r²SCAN+rVV10 predicts that Hf2SSeTe2 (space group Pm) has a formation energy of -1.33 eV/atom.